Simulation summary

compound; symmetry; case; method; remark; result
4H-SiC; P63mc; B on C's site next to Si on C's site, 4H polytype, charge 0, spin 1/2, on the quasi-cubic site of C and the quasi-cubic site of C, about C1 symmetry, nucleus: Si with 4 Si at 2.16 to 2.20 Å, part of the defect, 2.95 Å from the atom with the most spin; HSE06; -; "net spin on the atom (in its Voronoi cell) 0.180 electrons; net s spin on the atom (in its PAW sphere) 0.006 electrons; net p spin on the atom (in its PAW sphere) 0.091 electrons; net d spin on the atom (in its PAW sphere) 0.008 electrons"
Si; -; aluminum at a substitutional site next to tellurium at a substitutional site, charge 0, spin 1/2, about C3v symmetry, nucleus: Si with 4 Si at 2.35 to 2.36 Å, 5.77 Å from the atom with the most spin, mean of 3 alike; HSE06; the cell is far too small for this state; "net spin on the atom (in its Voronoi cell) 0.004 electrons; net s spin on the atom (in its PAW sphere) 0.002 electrons"
rutile TiO2; -; substitutional osmium on the titanium site, charge +1, spin 3/2, about D2h symmetry, nucleus: Ti with 6 O at 1.91 to 2.01 Å, 3.6 Å from the atom with the most spin, mean of 4 alike; r2SCAN on HSE06 geometries; -; net spin on the atom (in its Voronoi cell) 0.015 electrons
zinc-blende SiGe; -; interstitial fluorine atom next to an interstitial oxygen atom, an ordered alloy, charge 0, spin 1/2, about Cs symmetry, nucleus: Si with 4 Ge at 2.39 to 2.43 Å and 1 F at 2.70 Å, 6.13 Å from the atom with the most spin, mean of 2 alike; r2SCAN on HSE06 geometries; "this charge is never the stable one; sensitive to the k-mesh"; net spin on the atom (in its Voronoi cell) 0.022 electrons